Calculated properties

Crystal  Symmetry  Case  Theory  Remark  Result
Al₄As₃Sb  P4̄3m  hole-type charge carriers  PBEsol on HSE06 bands with spin–orbit coupling  -  carrier drift mobility (300 K) 290 cm² V⁻¹ s⁻¹; 300 K thermoelectric weighted mobility (μW) 200 cm² V⁻¹ s⁻¹; diffusivity at room temperature 7.5 cm²/s; transport relaxation time τ at room temperature 84 fs; acoustic phonon contribution to resistivity (to the nearest 5%) 30; 300 K effective mass for conductivity calculations 0.50 m₀
O₂Zr  Pca2₁  free carriers (electrons)  PBEsol on HSE06 bands with spin–orbit coupling  -  a-axis drift mobility (300 K) 4.1 cm² V⁻¹ s⁻¹; drift mobility μb along b at room temperature 4.1 cm² V⁻¹ s⁻¹; μ_drift (∥ c, 300 K) 8.1 cm² V⁻¹ s⁻¹
chalcopyrite As₂CdSi  -  free carriers (electrons)  PBEsol on HSE06 bands  -  carrier drift mobility (300 K) 4400 cm² V⁻¹ s⁻¹; 300 K thermoelectric weighted mobility (μW) 110 cm² V⁻¹ s⁻¹; diffusivity at room temperature 110 cm²/s; transport relaxation time τ at room temperature 230 fs; acoustic phonon contribution to resistivity (to the nearest 5%) 5; 300 K effective mass for conductivity calculations 0.092 m₀
GaAlN2  Pmc21  holes  PBEsol on HSE06 bands with spin–orbit coupling  -  carrier drift mobility (300 K) 39 cm² V⁻¹ s⁻¹; 300 K thermoelectric weighted mobility (μW) 150 cm² V⁻¹ s⁻¹; diffusivity at room temperature 1.0 cm²/s; transport relaxation time τ at room temperature 40 fs; acoustic phonon contribution to resistivity (to the nearest 5%) 40; 300 K effective mass for conductivity calculations 1.8 m₀
alpha-AlF₃  -  free carriers (electrons)  PBEsol on HSE06 bands  -  a-axis drift mobility (300 K) 65 cm² V⁻¹ s⁻¹; μ_drift (∥ c, 300 K) 65 cm² V⁻¹ s⁻¹
hexagonal Li₂O₂  -  free carriers (electrons)  PBEsol on HSE06 bands  -  a-axis drift mobility (300 K) 12 cm² V⁻¹ s⁻¹; μ_drift (∥ c, 300 K) 54 cm² V⁻¹ s⁻¹
rhombohedral perovskite AlBiO₃  -  free carriers (electrons)  PBEsol on HSE06 bands with spin–orbit coupling  The mobility isn't shown to be converged with the carriers' mesh of wavevectors; The power factor isn't converged with the carriers' mesh of wavevectors  carrier drift mobility (300 K) 72 cm² V⁻¹ s⁻¹; 300 K thermoelectric weighted mobility (μW) 100 cm² V⁻¹ s⁻¹; diffusivity at room temperature 1.9 cm²/s; transport relaxation time τ at room temperature 21 fs; 300 K effective mass for conductivity calculations 0.51 m₀; total density-of-states effective mass at room temperature 1.3 m₀
1T-HfS2  P-3m1  electrons  PBEsol on HSE06 bands  The power factor isn't converged with the carriers' mesh of wavevectors  carrier drift mobility (300 K) 31 cm² V⁻¹ s⁻¹; 300 K thermoelectric weighted mobility (μW) 98 cm² V⁻¹ s⁻¹; diffusivity at room temperature 0.80 cm²/s; transport relaxation time τ at room temperature 12 fs; acoustic phonon contribution to resistivity (to the nearest 5%) 10; 300 K effective mass for conductivity calculations 0.65 m₀
phenacite-type Ge₃N₄  -  free carriers (electrons)  PBEsol on HSE06 bands  -  carrier drift mobility (300 K) 470 cm² V⁻¹ s⁻¹; 300 K thermoelectric weighted mobility (μW) 66 cm² V⁻¹ s⁻¹; diffusivity at room temperature 12 cm²/s; transport relaxation time τ at room temperature 73 fs; acoustic phonon contribution to resistivity (to the nearest 5%) 5; 300 K effective mass for conductivity calculations 0.28 m₀
monoclinic Ga₂O₃  -  hole-type charge carriers  PBEsol on HSE06 bands  Along at least one direction, the mobility isn't converged; At their thermal speed the carriers would travel less than 0.5 nm between collisions, so transport in bands, which the calculation assumes, doesn't hold  carrier drift mobility (300 K) 2.2 cm² V⁻¹ s⁻¹; 300 K thermoelectric weighted mobility (μW) 52 cm² V⁻¹ s⁻¹; diffusivity at room temperature 0.057 cm²/s; transport relaxation time τ at room temperature 5.7 fs; 300 K effective mass for conductivity calculations 4.7 m₀; total density-of-states effective mass at room temperature 8.3 m₀
InS  Pnnm  hole-type charge carriers  PBEsol on HSE06 bands  The mobility isn't shown to be converged with the carriers' mesh of wavevectors  carrier drift mobility (300 K) 72 cm² V⁻¹ s⁻¹; 300 K thermoelectric weighted mobility (μW) 76 cm² V⁻¹ s⁻¹; diffusivity at room temperature 1.9 cm²/s; transport relaxation time τ at room temperature 24 fs; 300 K effective mass for conductivity calculations 0.59 m₀; total density-of-states effective mass at room temperature 1.0 m₀
anatase TiO2  I41/amd  holes  PBEsol on HSE06 bands  The power factor isn't converged with the carriers' mesh of wavevectors  a-axis drift mobility (300 K) 17 cm² V⁻¹ s⁻¹; μ_drift (∥ c, 300 K) 33 cm² V⁻¹ s⁻¹
1T-S₂Zr  -  free carriers (electrons)  PBEsol on HSE06 bands  -  a-axis drift mobility (300 K) 38 cm² V⁻¹ s⁻¹; μ_drift (∥ c, 300 K) 13 cm² V⁻¹ s⁻¹
beta-Si3N4  P63/m  electrons  PBEsol on HSE06 bands  -  a-axis drift mobility (300 K) 110 cm² V⁻¹ s⁻¹; μ_drift (∥ c, 300 K) 420 cm² V⁻¹ s⁻¹
3R-MoSe₂  -  hole-type charge carriers  PBEsol on HSE06 bands  The mobility isn't shown to be converged with the carriers' mesh of wavevectors  a-axis drift mobility (300 K) 220 cm² V⁻¹ s⁻¹; μ_drift (∥ c, 300 K) 100 cm² V⁻¹ s⁻¹
N₅Ta₃  Cmcm  free carriers (electrons)  PBEsol on HSE06 bands  Along at least one direction, the mobility isn't converged; The power factor isn't converged with the carriers' mesh of wavevectors  carrier drift mobility (300 K) 190 cm² V⁻¹ s⁻¹; 300 K thermoelectric weighted mobility (μW) 140 cm² V⁻¹ s⁻¹; diffusivity at room temperature 4.9 cm²/s; transport relaxation time τ at room temperature 51 fs; 300 K effective mass for conductivity calculations 0.47 m₀; total density-of-states effective mass at room temperature 0.81 m₀
beta-GaSe  -  free carriers (electrons)  PBEsol on HSE06 bands  Along at least one direction, the mobility isn't converged; The power factor isn't converged with the carriers' mesh of wavevectors  a-axis drift mobility (300 K) 360 cm² V⁻¹ s⁻¹; μ_drift (∥ c, 300 K) 280 cm² V⁻¹ s⁻¹
2H-Se₂W  -  hole-type charge carriers  PBEsol on HSE06 bands with spin–orbit coupling  -  a-axis drift mobility (300 K) 470 cm² V⁻¹ s⁻¹; μ_drift (∥ c, 300 K) 210 cm² V⁻¹ s⁻¹
As₃Ga₄P  P4̄3m  free carriers (electrons)  PBEsol on HSE06 bands  -  carrier drift mobility (300 K) 7000 cm² V⁻¹ s⁻¹; 300 K thermoelectric weighted mobility (μW) 180 cm² V⁻¹ s⁻¹; diffusivity at room temperature 180 cm²/s; transport relaxation time τ at room temperature 340 fs; acoustic phonon contribution to resistivity (to the nearest 5%) 10; 300 K effective mass for conductivity calculations 0.086 m₀
zincblende CdSe  F4̄3m  hole-type charge carriers  PBEsol on HSE06 bands with spin–orbit coupling  -  carrier drift mobility (300 K) 58 cm² V⁻¹ s⁻¹; 300 K thermoelectric weighted mobility (μW) 66 cm² V⁻¹ s⁻¹; diffusivity at room temperature 1.5 cm²/s; transport relaxation time τ at room temperature 24 fs; acoustic phonon contribution to resistivity (to the nearest 5%) 10; 300 K effective mass for conductivity calculations 0.73 m₀
alpha-quartz O₂Si  -  free carriers (electrons)  PBEsol on HSE06 bands  -  carrier drift mobility (300 K) 130 cm² V⁻¹ s⁻¹; 300 K thermoelectric weighted mobility (μW) 46 cm² V⁻¹ s⁻¹; diffusivity at room temperature 3.4 cm²/s; transport relaxation time τ at room temperature 38 fs; acoustic phonon contribution to resistivity (to the nearest 5%) 5; 300 K effective mass for conductivity calculations 0.50 m₀
1T-HfSe2  P-3m1  holes  PBEsol on HSE06 bands with spin–orbit coupling  -  carrier drift mobility (300 K) 88 cm² V⁻¹ s⁻¹; 300 K thermoelectric weighted mobility (μW) 34 cm² V⁻¹ s⁻¹; diffusivity at room temperature 2.3 cm²/s; transport relaxation time τ at room temperature 19 fs; acoustic phonon contribution to resistivity (to the nearest 5%) 0.00; 300 K effective mass for conductivity calculations 0.38 m₀
BeO  P42/mnm  holes  PBEsol on HSE06 bands with spin–orbit coupling  The power factor isn't converged with the carriers' mesh of wavevectors  a-axis drift mobility (300 K) 110 cm² V⁻¹ s⁻¹; μ_drift (∥ c, 300 K) 52 cm² V⁻¹ s⁻¹
rutile F₂Mg  -  hole-type charge carriers  PBEsol on HSE06 bands  At their thermal speed the carriers would travel less than 0.5 nm between collisions, so transport in bands, which the calculation assumes, doesn't hold  carrier drift mobility (300 K) 3.5 cm² V⁻¹ s⁻¹; 300 K thermoelectric weighted mobility (μW) 19 cm² V⁻¹ s⁻¹; diffusivity at room temperature 0.090 cm²/s; transport relaxation time τ at room temperature 6.5 fs; acoustic phonon contribution to resistivity (to the nearest 5%) 0.00; 300 K effective mass for conductivity calculations 3.3 m₀
hexagonal La2O3  P-3m1  electrons  PBEsol on HSE06 bands  The power factor isn't converged with the carriers' mesh of wavevectors  carrier drift mobility (300 K) 14 cm² V⁻¹ s⁻¹; 300 K thermoelectric weighted mobility (μW) 37 cm² V⁻¹ s⁻¹; diffusivity at room temperature 0.36 cm²/s; transport relaxation time τ at room temperature 10 fs; acoustic phonon contribution to resistivity (to the nearest 5%) 0.00; 300 K effective mass for conductivity calculations 1.3 m₀
GeMg₂O₄  Fd3̄m  hole-type charge carriers  PBEsol on HSE06 bands with spin–orbit coupling  -  carrier drift mobility (300 K) 9.2 cm² V⁻¹ s⁻¹; 300 K thermoelectric weighted mobility (μW) 120 cm² V⁻¹ s⁻¹; diffusivity at room temperature 0.24 cm²/s; transport relaxation time τ at room temperature 14 fs; acoustic phonon contribution to resistivity (to the nearest 5%) 20; 300 K effective mass for conductivity calculations 2.6 m₀
AgAlO2  P63/mmc  holes  PBEsol on HSE06 bands  -  a-axis drift mobility (300 K) 6.4 cm² V⁻¹ s⁻¹; μ_drift (∥ c, 300 K) 6.1 cm² V⁻¹ s⁻¹
zincblende OZn  -  hole-type charge carriers  PBEsol on HSE06 bands with spin–orbit coupling  -  carrier drift mobility (300 K) 22 cm² V⁻¹ s⁻¹; 300 K thermoelectric weighted mobility (μW) 99 cm² V⁻¹ s⁻¹; diffusivity at room temperature 0.57 cm²/s; transport relaxation time τ at room temperature 21 fs; acoustic phonon contribution to resistivity (to the nearest 5%) 25; 300 K effective mass for conductivity calculations 1.7 m₀
rhombohedral Bi₂Se₃  R3̄m  free carriers (electrons)  PBEsol on HSE06 bands with spin–orbit coupling  The mobility isn't shown to be converged with the carriers' mesh of wavevectors  a-axis drift mobility (300 K) 1100 cm² V⁻¹ s⁻¹; μ_drift (∥ c, 300 K) 480 cm² V⁻¹ s⁻¹
A-type O₃Y₂  -  free carriers (electrons)  PBEsol on HSE06 bands  -  carrier drift mobility (300 K) 35 cm² V⁻¹ s⁻¹; 300 K thermoelectric weighted mobility (μW) 50 cm² V⁻¹ s⁻¹; diffusivity at room temperature 0.90 cm²/s; transport relaxation time τ at room temperature 16 fs; acoustic phonon contribution to resistivity (to the nearest 5%) 0.00; 300 K effective mass for conductivity calculations 0.82 m₀
alpha-SeSn  Pnma  hole-type charge carriers  PBEsol on HSE06 bands with spin–orbit coupling  The mobility isn't shown to be converged with the carriers' mesh of wavevectors; Its two meshes differ by a factor of 1.5 or more, so the mobility and what follows from it may be far off  a-axis drift mobility (300 K) 62 cm² V⁻¹ s⁻¹; drift mobility μb along b at room temperature 160 cm² V⁻¹ s⁻¹; μ_drift (∥ c, 300 K) 240 cm² V⁻¹ s⁻¹
β-InSe  P63/mmc  holes  PBEsol on HSE06 bands with spin–orbit coupling  -  carrier drift mobility (300 K) 120 cm² V⁻¹ s⁻¹; 300 K thermoelectric weighted mobility (μW) 62 cm² V⁻¹ s⁻¹; diffusivity at room temperature 3.1 cm²/s; transport relaxation time τ at room temperature 26 fs; acoustic phonon contribution to resistivity (to the nearest 5%) 5; 300 K effective mass for conductivity calculations 0.38 m₀